DFT results

At the HSE level, W6ThLa3O24 (space group P1, #1) shows a calculated band gap of 2.19 eV.